Simulation summary

formula & symmetry & system & theory & minimum surface energy among (001) terminations at the N-rich end of the chemical potential range [J/m²] & work function Φ of the lowest-energy (001) surface termination at the N-rich limit [eV] \\
\hline
AlZr3N2 & P63/mmc & face: (0 0 1), rich: N & r²SCAN & 2.04 & 4.05 \\
YHf4N4 & I4/m & face: (0 0 1), rich: N & r²SCAN & 1.64 & 2.37 \\
eta-Hf$_{3}$N$_{2}$ & R-3m, No. 166 & face: (0 0 1), rich: N & r²SCAN & 2.63 & 4.62 \\